{"formula": "aqueous half-reaction [As(HPO4)(OH)4]⁻ + 2 e⁻ ⇌ [AsO(PO4)(OH)]³⁻ + 2 H2O", "case": "ligand, in any protonation state: phosphate", "xc": "ωB97M-V/SMD//B3LYP-D4 with no outer waters and a literature proton hydration energy", "remark": "this method missed its lab check; the method's mean absolute error on like measurements is 0.49 V", "standard reduction potential vs SHE [V]": -0.08}
{"formula": "electrode half-reaction [WO2F2(H2O)2] + H⁺ + e⁻ = [WOF2(OH)(H2O)2] in water", "xc": "r²SCAN-D4/SMD//B3LYP-D4 with 12 explicit outer waters", "remark": "the method's mean absolute error on like measurements is 0.30 V", "standard reduction potential vs SHE [V]": -0.84}
{"formula": "aqueous half-reaction [Ru(NH3)4(H2O)2]⁴⁺ + e⁻ ⇌ [Ru(NH3)4(H2O)2]³⁺", "xc": "ωB97M-V/SMD//B3LYP-D4 with no outer waters and a literature proton hydration energy", "remark": "this method missed its lab check; the method's mean absolute error on like measurements is 0.49 V", "standard reduction potential vs SHE [V]": 2.98}
{"formula": "cathodic half-reaction [Sn(C6H4O2)(OH)4]²⁻ + 2 H⁺ + 2 e⁻ → [Sn(C6H4O2)(OH)2]²⁻ + 2 H2O in aqueous medium", "case": "ligand, in any protonation state: catecholate", "xc": "ωB97M-V/SMD//B3LYP-D4 with 12 explicit outer waters", "remark": "the method's mean absolute error on like measurements is 0.19 V", "standard reduction potential vs SHE [V]": -0.23}